## Si2CSn [Fmm2, #42], +1% [001] uniaxial strain
DFT-r2SCAN results
longest C bond length in the first coordination shell: 1.920 Å
strain averaged over the two transverse directions: -0.230 %